First-principles data

With PBEsol, we obtain for Mg2CdSe2Te in Cmc21, No. 36 (-3% uniaxial strain along [100]) (remark: without LO-TO splitting) a top zone-centre optical mode of 289 cm⁻¹.
With PBEsol, we obtain for Sb3Al2N5 in I-4m2, No. 119 a N(E) within ~0.2 eV of E_F of 0.230 states/eV per atom.